{"compound": "orthorhombic BaNiCl5 (barium nickel chloride)", "space_group": "Immm", "method": "r2SCAN+U+rVV10", "convex hull distance ΔE_hull [meV atom⁻¹]": 115, "ρ [g cm⁻³]": 3.64}
{"compound": "ZnTe", "space_group": "F-43m", "system": "Al on Zn's site next to a vacancy of Te", "method": "HSE06", "remark": "the host may rearrange around Al_Zn–v_Te(-1); Al_Zn–v_Te can rearrange into a lower defect", "E(-1/+1) - E_VBM [eV]": 1.38, "E_CBM - E(-1/+1) [eV]": 0.86}
{"compound": "orthorhombic LiB6C (120)", "space_group": "Amm2", "system": "outermost layer LiB, subsurface 2 B, from the bulk band edges", "method": "r2SCAN", "EA [eV]": 3.80}
{"compound": "c-BN", "system": "boron on the nitrogen site", "method": "r2SCAN with HSE06 band edges", "number of unpaired spins in charge state +2": 0.00, "number of unpaired spins in charge state +1": 1, "number of unpaired spins in charge state 0": 0.00, "number of unpaired spins in charge state -1": 1, "number of unpaired spins in charge state -2": 0.00}
{"compound": "monoclinic HfO2", "space_group": "P21/c", "system": "complex formed by hafnium-site tin and interstitial lithium", "method": "HSE06", "association energy for Sn(Hf)⁰ + Li(i)⁺¹ → (Sn(Hf)–Li(i))⁺¹ (> 0 is attractive) [eV]": 0.21, "association energy for Sn(Hf)⁻² + Li(i)⁺¹ → (Sn(Hf)–Li(i))⁻¹ (> 0 is attractive) [eV]": 0.73}
{"compound": "rhombohedral RbFe(SeO3)(SeO4)", "space_group": "R-3m", "system": "(10-110) surface plane, outermost layer O, subsurface O, O and Se, from the bulk band edges", "method": "r2SCAN+U", "EA [eV]": 5.13}
{"compound": "monoclinic La2Ti2SiO9", "space_group": "C2/m", "system": "self-trapped hole (STH)", "method": "r2SCAN", "self-trapping energy [eV]": 0.75, "energy level above the valence band maximum [eV]": 2.03, "distortion energy E_dist [eV]": 1.28, "hopping barrier [eV]": 0.23}
{"compound": "tetragonal LaRu2GeP (103)", "space_group": "I4mm", "system": "outermost layer Ru, subsurface Ge", "method": "r2SCAN", "vacuum work function [eV]": 3.77}
{"compound": "Sr2Mn2O5", "space_group": "Pbam", "system": "(100) surface, ending in half a plane of O over O and SrO, from the bulk band edges", "method": "HSE06", "EA [eV]": 3.18}
{"compound": "Pb(AsF6)F", "space_group": "P-1", "system": "(101) surface, ending in F over Pb and F", "method": "r2SCAN+rVV10", "γ_surf [J/m2]": 0.37}
{"compound": "Y4Zr3O12", "space_group": "P-1", "system": "interstitial Zr", "method": "HSE06", "E(+3/+4) - E_VBM [eV]": 3.69, "E_CBM - E(+3/+4) [eV]": 2.13, "E(+2/+3) - E_VBM [eV]": 3.78, "E_CBM - E(+2/+3) [eV]": 2.05, "E(+1/+2) - E_VBM [eV]": 4.48, "E_CBM - E(+1/+2) [eV]": 1.35}
{"compound": "η-AuSn4 (110)", "space_group": "Ccce", "system": "outermost layer Sn, subsurface Sn", "method": "r2SCAN", "Δz of surface Sn (positive away from the slab center) [angstrom]": -0.39}
{"compound": "tetragonal LaYV2O8 (lanthanum yttrium vanadium oxide)", "space_group": "I-4m2", "system": "(101) surface plane, outermost layer Y, subsurface 2 O, from the bulk band edges", "method": "r2SCAN", "EA [eV]": 2.87}
{"compound": "SrO2", "space_group": "C2/c", "system": "(110) surface, ending in O over Sr", "method": "r2SCAN", "vacuum work function [eV]": 5.06}
{"compound": "rhombohedral Ba2NiTeO6 (10-14)", "space_group": "R-3m", "system": "outermost layer a half layer of Ba, subsurface O", "method": "r2SCAN+U", "Δz of surface Ba (positive away from the slab center) [angstrom]": -0.20}
{"compound": "monoclinic Tl3TiCl7 (thallium titanium chloride)", "space_group": "Cm", "method": "r2SCAN+rVV10", "E_f [eV per atom]": -1.52}
{"compound": "rhombohedral Hf4NbC5 (hafnium niobium carbide)", "space_group": "R-3m", "system": "(10-11) surface plane, outermost layer a half layer of C, subsurface Hf, C, Hf, C and Nb", "method": "r2SCAN", "γ_surf [J/m2]": 3.57}
{"compound": "hexagonal Pr3WO6(BO3)", "space_group": "P63", "system": "(11-20) surface plane, outermost layer Pr, subsurface Pr and 2 O, from the bulk band edges", "method": "r2SCAN", "remark": "4f levels left out", "EA [eV]": 1.48}
{"compound": "tetragonal MgPd5P (magnesium palladium phosphide)", "space_group": "P4/mmm", "system": "neutral vacant phosphorus site, phosphorus-rich environment", "method": "r2SCAN", "formation energy E_f [eV]": 3.88}
{"compound": "Mg2VN3", "space_group": "Cmc21", "system": "Mo on V's site", "method": "r2SCAN with HSE06 band edges", "remark": "further charges may be stable", "0–0 transition energy for hole capture starting from charge state 0 [eV]": 2.42, "relaxation energy for hole capture in charge state 0 [eV]": 0.45, "average phonon energy ⟨ħω⟩ for hole trapping at a defect of charge 0 [meV]": 84, "lower bound to the Huang-Rhys S factor for hole capture at a centre in charge state 0": 5.4, "classical energy barrier for hole capture by multiphonon emission at charge 0 [eV]": 2.15, "luminescence band maximum for radiative capture of a hole by the defect with charge 0 [eV]": 1.97}
{"compound": "Mg4Pt3Au", "space_group": "P4/mmm", "system": "(001) surface, ending in half a plane of Au over Mg", "method": "r2SCAN", "vacuum work function [eV]": 4.33}
{"compound": "hexagonal ZrS2 (zirconium sulfide)", "space_group": "P63mc", "system": "zirconium-site aluminum, at the defect's most favorable μ limit", "method": "r2SCAN+rVV10 with HSE06 band edges", "remark": "further charges may be stable", "midgap formation energy [eV]": 1.08}
{"compound": "eta-carbide-type Zr4Pd2O (110)", "system": "outermost layer Zr2Pd0.5 (out of Zr2Pd), subsurface ZrO", "method": "r2SCAN", "vacuum work function [eV]": 3.48}
{"compound": "LaSbS2Br2", "space_group": "P21/c", "system": "La on Sb's site, site 4e at 0.23 0.05 0.96", "method": "HSE06", "E(0/+2) - E_VBM [eV]": 0.98, "E_CBM - E(0/+2) [eV]": 2.00}
{"compound": "monoclinic GaAlO3 (20-1)", "system": "outermost layer a half layer of Al, subsurface 2 O", "method": "r2SCAN", "isotropic part of the surface stress tensor (positive for tension) [N/m]": -2.3}
{"compound": "Heusler Co2FeGe", "space_group": "Fm-3m", "system": "dilute Ba solute", "method": "r2SCAN", "remark": "it replaces Fe", "heat of solution ΔH_sol at the solubility limit [eV]": 6.60, "ΔV on adding the solute [Å³ per solute atom]": 20.0}
{"compound": "hexagonal Zr3Fe3GaGe2 (zirconium iron gallium germanide)", "space_group": "P-62m", "system": "(0001) surface plane, outermost layer Fe3Ge2, subsurface Zr3Ga and, on the other side, outermost layer Zr3Ga, subsurface Fe3Ge2", "method": "r2SCAN", "avg. surface energy γ_s [J/m2]": 2.05, "mean direction-averaged surface stress (tensile positive) [N/m]": 1.2}
{"compound": "orthorhombic LaAsTe (102)", "space_group": "Pnma", "system": "outermost layer a half layer of As, subsurface As and, on the other side, outermost layer a half layer of As, subsurface Te", "method": "r2SCAN+rVV10", "avg. surface energy γ_s [J/m2]": 0.86, "mean direction-averaged surface stress (tensile positive) [N/m]": 0.2}
{"compound": "monoclinic Cu2CdSnTe3Se (001)", "space_group": "Cm", "system": "outermost layer a half layer of Cu, subsurface 2 Te, from the bulk band edges", "method": "HSE06", "ionization potential [eV]": 4.86}
{"compound": "Ba2(BO3)Br", "space_group": "P-3m1", "system": "F on O's site", "method": "r2SCAN with HSE06 band edges", "remark": "further charges may be stable", "number of unpaired spins in charge state +1": 0.00, "number of unpaired spins in charge state 0": 1}
{"compound": "GaAs (gallium arsenide)", "system": "complex formed by a vacant gallium site and interstitial hydrogen", "method": "r2SCAN", "remark": "v_Ga–H_i can rearrange into a lower defect", "E(-2/-1) - E_VBM [eV]": 0.32}
{"compound": "orthorhombic BiCuPtS3 (bismuth copper platinum sulfide)", "space_group": "P212121", "system": "(100) surface plane, outermost layer Bi, subsurface Cu, 3 S, Bi, 2 Pt, Cu and 3 S, from the bulk band edges", "method": "r2SCAN", "EA [eV]": 2.68}